Computed values

crystal  case  method  TS Ti···I distance, shorter reacting contact [Å]  longer of the two reacting Ti-I distances at the TS [Å]
bare TiN(100)  reaction TiI4 → TiI3* + I* at a full inhibitor layer of aniline (bound by aniline → C6H6N* + ½ H2; 4.5 per nm²), less one molecule per cell,, 1.78 nm² cell  r2SCAN+rVV10  2.81  3.62